First-principles data

Task: estimate the SevenNet-0 (machine-learned potential) result for Sn2GeSi (space group Pmm2) (remark: doubtful: it relaxed to a cell whose proportions differ from the given one's by over 8%).
Answer: min. optical phonon freq. at Γ (imag. as negative) 69.45 cm-1